First-principles data

formula, space group, experiment, functional, result
CaTi₂O₄, No. 63, -, Boltzmann equation in the hybrid HSE06, "coherence (tunnelling) conductivity normalised to total κ_L at 300 K (HSE06 + BTE) 3.95 %; mean phonon Γ/ω (HSE06, 300 K) 1.4 %"
AgZnGaTe3, Cm, -, Boltzmann equation in the hybrid HSE06, coherence (tunnelling) conductivity normalised to total κ_L at 300 K (HSE06 + BTE) 1.86 %; anisotropy factor κ_lat(max)/κ_lat(min) at T = 300 K from the BTE with the HSE06 hybrid functional 1.30; HSE06 Boltzmann-transport lattice thermal conductivity κ_l along the poorest-conducting direction at 300 K 2.85 W/m-K; average phonon linewidth-to-frequency ratio at 300 K from the Boltzmann transport equation with HSE06 2.00 %; average lattice thermal conductivity at 300 K (HSE06) 3.25 W/m-K
beta-Si₃N₄, No. 176, "thermal conductivity = 0.3 W/(cm K) (β, ceramic, 298 K, hot-pressed)", Boltzmann equation in the hybrid HSE06, "coherence (tunnelling) conductivity normalised to total κ_L at 300 K (HSE06 + BTE) 0.10 %; anisotropy factor κ_lat(max)/κ_lat(min) at T = 300 K from the BTE with the HSE06 hybrid functional 2.36; HSE06 Boltzmann-transport lattice thermal conductivity κ_l along the poorest-conducting direction at 300 K 137.84 W/m-K; mean phonon Γ/ω (HSE06, 300 K) 0.2 %; average lattice thermal conductivity at 300 K (HSE06) 200.27 W/m-K"
CdS, No. 186, "CdS (hexagonal, P63mc): thermal conductivity = 15.9 W/(m K) (single crystal, 298 K)", Boltzmann equation in the hybrid HSE06, "coherence (tunnelling) conductivity normalised to total κ_L at 300 K (HSE06 + BTE) 2.96 %; anisotropy factor κ_lat(max)/κ_lat(min) at T = 300 K from the BTE with the HSE06 hybrid functional 1.17; smallest eigenvalue of the HSE06 κ_l tensor at 300 K 11.2 W/m-K; average phonon linewidth-to-frequency ratio at 300 K from the Boltzmann transport equation with HSE06 0.68 %; average κ_L at 300 K (HSE06, BTE) 12.50 W/m-K"
Ca2Ta2O7, Fd-3m, -, Boltzmann equation in the hybrid HSE06, coherence (tunnelling) conductivity normalised to total κ_L at 300 K (HSE06 + BTE) 20.61 %; anisotropy factor κ_lat(max)/κ_lat(min) at T = 300 K from the BTE with the HSE06 hybrid functional 1.00; HSE06 Boltzmann-transport lattice thermal conductivity κ_l along the poorest-conducting direction at 300 K 3.20 W/m-K; average phonon linewidth-to-frequency ratio at 300 K from the Boltzmann transport equation with HSE06 3.56 %; average lattice thermal conductivity at 300 K (HSE06) 3.2 W/m-K
MgZn₃O₄, No. 8, -, Boltzmann equation in the hybrid HSE06, "coherence (tunnelling) conductivity normalised to total κ_L at 300 K (HSE06 + BTE) 1.00 %; anisotropy factor κ_lat(max)/κ_lat(min) at T = 300 K from the BTE with the HSE06 hybrid functional 1.19; smallest eigenvalue of the HSE06 κ_l tensor at 300 K 30.7 W/m-K; average phonon linewidth-to-frequency ratio at 300 K from the Boltzmann transport equation with HSE06 0.90 %; average κ_L at 300 K (HSE06, BTE) 32.64 W/m-K"
ZnGeO₃ ilmenite, -, -, Boltzmann equation in the hybrid HSE06, coherence (tunnelling) conductivity normalised to total κ_L at 300 K (HSE06 + BTE) 4.32 %; anisotropy factor κ_lat(max)/κ_lat(min) at T = 300 K from the BTE with the HSE06 hybrid functional 1.65; HSE06 Boltzmann-transport lattice thermal conductivity κ_l along the poorest-conducting direction at 300 K 6.13 W/m-K; average phonon linewidth-to-frequency ratio at 300 K from the Boltzmann transport equation with HSE06 1.85 %; average lattice thermal conductivity at 300 K (HSE06) 8.8 W/m-K
Mg₂InSbN₄, No. 31, -, Boltzmann equation in the hybrid HSE06, "coherence (tunnelling) conductivity normalised to total κ_L at 300 K (HSE06 + BTE) 0.22 %; anisotropy factor κ_lat(max)/κ_lat(min) at T = 300 K from the BTE with the HSE06 hybrid functional 1.60; HSE06 Boltzmann-transport lattice thermal conductivity κ_l along the poorest-conducting direction at 300 K 39.10 W/m-K; mean phonon Γ/ω (HSE06, 300 K) 0.4 %; average κ_L at 300 K (HSE06, BTE) 50.50 W/m-K"